Crystal  Symmetry  Case  Functional  Remark  Result
AsTaF8  Cmmm  on the lattice of SbTaF8  PBE+D3(BJ)  doubtful  hole effective mass (harmonic mean over directions) 3.075 mₑ
TiF2Cl2  Cmmm  +1% biaxial strain in the (010) plane  rev-vdW-DF2  doubtful  hole effective mass (harmonic mean over directions) 1.520 mₑ
hafnium germanate  R-3m  in the HfZrO4 lattice  GGA-PBEsol  -  hole effective mass (harmonic mean over directions) 0.996 mₑ
ZnPbO2  P4mm  -  LDA  doubtful  hole effective mass (harmonic mean over directions) 0.839 mₑ
HfSiC2  R3m  -  r²SCAN  doubtful  hole effective mass (harmonic mean over directions) 1.092 mₑ
ScBa2TaO6  Amm2  -  GGA-PBEsol  doubtful  hole effective mass (harmonic mean over directions) 1.641 mₑ
CsY2CAs  P4mm  -  GGA-PBE  doubtful  hole effective mass (harmonic mean over directions) 0.665 mₑ
BaBrI  -  2D slab  GGA-PBEsol  doubtful  hole effective mass (harmonic mean over directions) 1.300 mₑ
SnSi2O6  C2  under an applied pressure of 4 GPa  GLLB-SC  -  hole effective mass (harmonic mean over directions) 3.227 mₑ
ordered Mg0.5Zn0.5GeO3  R3  -  GGA-PBEsol  -  hole effective mass (harmonic mean over directions) 2.268 mₑ
ordered Mg0.5Zn0.5Se  R-3m  -  GGA-PBEsol  doubtful: the gap is so narrow that the bands may be inverted  hole effective mass (harmonic mean over directions) 0.558 mₑ
HfSi3C4  P3m1  under an applied pressure of 1.5 GPa  GGA-PBEsol  -  hole effective mass (harmonic mean over directions) 0.366 mₑ
ordered MoSe0.25S1.75  Cm  ε_biax = +2.25% in the (001) plane, all other strains zero  GFN1-xTB (tight binding)  doubtful: it relaxed to a cell whose proportions differ from the given one's by over 8%  hole effective mass (harmonic mean over directions) 1.377 mₑ; E_strain 6.401 meV per atom; average in-plane stress (σxx + σyy)/2 (tensile > 0) 2.338 GPa
TiGeSi2O8  P3m1  -  r²SCAN  doubtful  hole effective mass (harmonic mean over directions) 1.900 mₑ
Ba2ZrTiO6  Fm-3m  -  r²SCAN  doubtful  hole effective mass (harmonic mean over directions) 1.240 mₑ
Rb2Na2OBr2  I4/mmm  -  LDA  doubtful  hole effective mass (harmonic mean over directions) 1.064 mₑ
ordered ScIn0.5Al0.5O3  P-6m2  under an applied pressure of 16 GPa  LDA  doubtful  hole effective mass (harmonic mean over directions) 1.112 mₑ
MgPb2S2Se  P3m1  -  revTPSS  -  hole effective mass (harmonic mean over directions) 0.688 mₑ
ordered Sr0.5Ca0.5ZrO3  Fm-3m  -  GGA-PBEsol  doubtful  hole effective mass (harmonic mean over directions) 1.248 mₑ
Pb2SnTiO6  Pmm2  -  r²SCAN  -  hole effective mass (harmonic mean over directions) 0.605 mₑ
MgCdGe2P4  I-4  +1.2% biaxial strain in the (001) plane  revTPSS  -  hole effective mass (harmonic mean over directions) 0.260 mₑ
Ba2SnTiO6  Amm2  +1% uniaxial deformation along [001]  r²SCAN  doubtful  hole effective mass (harmonic mean over directions) 1.180 mₑ
Ga6TeSe2S3  -  2D slab, uniaxial strain of +1.6% parallel to the shortest primitive vector  r²SCAN  doubtful  hole effective mass (harmonic mean over directions) 2.485 mₑ
cadmium metastannate  C2/m  -  GGA-PBEsol  doubtful  hole effective mass (harmonic mean over directions) 2.160 mₑ